O on P's site in zinc-blende BP [F-43m] (charge +1, no free-carrier scattering, 1e20 defects/cm³) was studied in PBEsol (partly with r²SCAN force constants) + T-matrix and Boltzmann transport (remark: the same calculation in r2SCAN missed its lab check on dopants that give free carriers), where its average rate of phonon scattering by defects at 1.5 THz equals 0.13 ns⁻¹, its average rate of phonon scattering by defects at 2 THz equals 0.41 ns⁻¹, its average rate of phonon scattering by defects at 3 THz equals 2.3 ns⁻¹, its average rate of phonon scattering by defects at 4 THz equals 8.5 ns⁻¹, its average rate of phonon scattering by defects at 6 THz equals 71 ns⁻¹ and its average rate of phonon scattering by defects at 8 THz equals 85 ns⁻¹.
the reaction AlH3* + CuI* → AlH3I* + Cu* on Cu(111) was studied in RPBE//rev-vdW-DF2 (remark: close to its periodic image, so may depend on the cell's size; the barrier may be too low, as DFT didn't follow the whole path; a lower minimum lies just before the saddle; no saddle was found on the path), where its Ea along the proposed path (from separately adsorbed reactants) equals 0.35 eV.
the gas-phase DI channel e⁻ + SnFBr2 → 2e⁻ + SnFBr⁺ + Br was studied in B2GP-PLYP-D3(BJ)//ωB97X-D3(BJ) (remark: not checked against measurements), where its thermodynamic threshold (T = 0 K) equals 11.36 eV.
the gas-phase dissociative ionization e⁻ + SnH2 → SnH⁺ + H + 2 e⁻ was studied in PBE0-D3(BJ)//ωB97X-D3(BJ) (remark: not checked against measurements), where its thermodynamic threshold (T = 0 K) equals 9.85 eV.